GGA-PBEsol run on trigonal sodium silver copper chloride (Na₂AgCu₃Cl₆) (space group P31m, No. 157) finished: enthalpy of mixing ΔH_mix from the P3m1 end members AgCuCl₂ and NaCuCl₂ = -6.002 meV atom⁻¹